Simulation summary

Crystal  System  Functional  Remark  Energy barrier for the surface reaction from the adsorbed initial state [eV]  Activation energy of the reverse reaction from the separately adsorbed products [eV]
dissociation of adsorbed CH₃OH into adsorbed CH₂OH and H on the Rh(211) surface precovered with 1.7 MeCp ligands per nm²  slab cell with a surface area of 1.78 nm²  rev-vdW-DF2  this method missed its lab check on clean surfaces' barriers; the layer has a lower arrangement that the search missed  0.54  0.89